First-principles data

Compound & Space group & Functional & Maximum squared thickness-shear coupling factor [%] & Maximum clamped-film piezoelectric constant e$_{31}$,f [C/m2] & Energy-harvesting figure of merit FOM_max [GPa] \\
\hline
Ba5Ga4Se10 & Fmm2 & r2SCAN+rVV10 and r2SCAN & 2.5 & 0.27 & 0.52 \\
MgHfV2O6 & P1 & r2SCAN+U and HSE06 & 2.2 & 0.86 & 6.1 \\